{"formula": "Au2La3Zn", "sg": "No. 123", "xc": "r2SCAN+SOC", "density of states within about 0.4 eV of the Fermi level [states/eV per atom]": 0.815}
{"formula": "BaNbO8P2", "sg": "No. 12", "case": "+1.5% uniaxial strain along [100]", "xc": "HSE06 hybrid DFT", "remark": "doubtful: a missing or small moment may come from starting with too little spin, or none", "density of states within about 0.4 eV of the Fermi level [states/eV per atom]": 0.168}